Simulation summary

Compound; Symmetry; Case; Method; Result; experiment
ScFe2Ge2; Pbcm; -; DFT (PBE); magnetic moment 0.00 μB/atom; -
PbCrO3; R-3; -; hybrid DFT (HSE06); calculated band gap 0.00 eV; -
Rh3Ge; Pm-3m; -; DFT (r2SCAN); formation energy -0.20 eV per atom; -
Mg2NiH4; C2/c; -; r2SCAN+rVV10; bulk modulus 60 GPa; -
TaMn6Ir6; Cmmm; -; DFT (r2SCAN); volume 14.3 Å^3/atom; -
tetragonal La1 Na1 O6 Ti2; No. 99; -; DFT (r2SCAN); "calculated density 5.00 g/cm3; crystal binding energy relative to isolated atoms 6.44 eV per atom"; -
orthorhombic As4 S1; No. 63; -; hybrid DFT (HSE06); calculated band gap 1.03 eV; -
cubic In4 Ni9 Sc3; No. 221; -; DFT (r2SCAN); formation energy -0.34 eV per atom; -
tetragonal Ca3 Cd1 Cr8 O16; No. 115; -; r2SCAN+U; "calculated density 4.60 g/cm3; formation energy ΔEcp relative to the most competing phases 48 meV per atom"; -
monoclinic Au1 S2 Tl1; No. 15; -; DFT (r2SCAN); formation energy -0.20 eV per atom; -
hexagonal La1 Se2 Tl1; No. 194; element: Tl; r2SCAN, harmonic; one-dimensional root-mean-square displacement of thallium at 298 K from r2SCAN 0.167 Å; -
cubic Cl5 Hg1 Tl3; No. 225; -; hybrid DFT (HSE06); calculated direct gap Eg^dir 3.66 eV; -
rhombohedral Ga1 Mn3 O8 Tl1; No. 166; -; r2SCAN+rVV10; bulk modulus 66 GPa; -
cubic Mg3 Ru2; No. 213; -; DFT (r2SCAN); formation energy -0.14 eV per atom; -
trigonal As2 Mg2 Zn1; No. 156; -; hybrid DFT (HSE06); calculated direct gap Eg^dir 1.43 eV; -
orthorhombic Al2 O12 P3 Rb3; No. 36; -; DFT (r2SCAN); "calculated density 3.03 g/cm3; formation energy ΔEcp relative to the most competing phases 6 meV per atom; crystal binding energy relative to isolated atoms 5.40 eV per atom"; -
TlTaCl6; P312; -; DFT (PBE); volume 42.1 Å^3/atom; -
rhombohedral Ag1 In1 S2; No. 166; -; r2SCAN+rVV10; bulk modulus 81 GPa; Ag1 In1 S2 (chalcopyrite, I-42d): bulk modulus 54.1 GPa
hexagonal Au1 K1 Tl2; No. 194; non-spin-polarized; DFT (r2SCAN); volume 30.1 Å^3/atom; -
trigonal Cu1 I1 Te3 Y2; No. 156; -; r2SCAN+rVV10; "calculated density 5.62 g/cm3; formation energy ΔEcp relative to the most competing phases 58 meV per atom; crystal binding energy relative to isolated atoms 4.38 eV per atom"; -
orthorhombic La2 S4 Se1 Zr1; No. 55; -; hybrid DFT (HSE06); calculated direct gap Eg^dir 0.68 eV; -
monoclinic Ac1 Br6 Cs3; No. 14; -; DFT (PBE); calculated direct gap Eg^dir 4.52 eV; -
rhombohedral F6 Mg1 Ti1; No. 148; -; r2SCAN+U; "calculated density 2.92 g/cm3; formation energy ΔEcp relative to the most competing phases -65 meV per atom"; -
monoclinic H6 O10 S2 Sr1; No. 5; -; r2SCAN+rVV10; "calculated density 2.59 g/cm3; formation energy ΔEcp relative to the most competing phases 33 meV per atom; crystal binding energy relative to isolated atoms 4.23 eV per atom"; -